Computed values

Crystal, Symmetry, Method, Formation enthalpy [eV/atom]
Ag2CdGeSeTe3, Ama2, DFT (PBEsol), -0.13